First-principles data

* WSi5C6 (P3m1, no. 156): DFT (PBEsol) volume 11 Å³ per atom
* YAgSSe (P21): r2SCAN meta-GGA static dielectric constant 17